Calculated properties

According to GW (G0W0 from r²SCAN), monoclinic Al₃LaO₆ (C2/c) has a calculated band gap of 6.88 eV.